First-principles data

At the DFT-LDA level, a sheet of Sb4Se3Te3 (+3% biaxial strain in its plane) shows an ionization potential of 5.4 eV.

At the DFT (PBE) level, a sheet of ordered GeS1.5Se0.5 (at the lattice parameters of Sn2S3Se) (remark: doubtful) shows an ionization potential of 6.7 eV.